crystal, symmetry, case, functional, remark, result
Fe interstitial in a-Al2O3, -, "q = +1, ensemble mean over amorphous models, lowest-energy site in each", DFT (r2SCAN), this method missed its lab check; a learned potential made the glass, "d_min(Fe–X), X = any neighbouring atom 1.98 Å"
C1 Si1, "F-43m, #216", "iron on the silicon sublattice at the Si-core Lomer dislocation, Burgers vector 1/2⟨110⟩, line along ⟨110⟩, glide plane (001), core structure: 5/7 ring, one defect per 12.3 Å of line", DFT (r2SCAN), the crystal between the cell's cores is strongly sheared, "shortest interatomic distance to Fe at the core in charge state -1 2.04 Å; Löwdin charge on Fe at the dislocation core in charge state -1 1.37 e; Hirshfeld magnetic moment of Fe at the dislocation core in charge state -1 3.77 μ_B; distance of the lowest-energy site from the dislocation core centre, charge state -1 1.9 Å; ΔV/V (Voronoi) of its most favorable site in the clean core (q = -1) 14.5 %"
Ga1 Sb1, "F-43m, #216", "Fe_Ga at the Ga core of the 90° Shockley partial dislocation, Burgers vector 1/6⟨112⟩, line along ⟨110⟩, glide plane (111), core structure: glide set, with the double-period reconstruction, one defect per 17.3 Å of line", DFT (r2SCAN), -, "shortest interatomic distance to Fe at the core in charge state -1 2.64 Å; Löwdin charge on Fe at the dislocation core in charge state -1 0.85 e; Hirshfeld magnetic moment of Fe at the dislocation core in charge state -1 3.34 μ_B; distance of the lowest-energy site from the dislocation core centre, charge state -1 3.3 Å; ΔV/V (Voronoi) of its most favorable site in the clean core (q = -1) 6.4 %"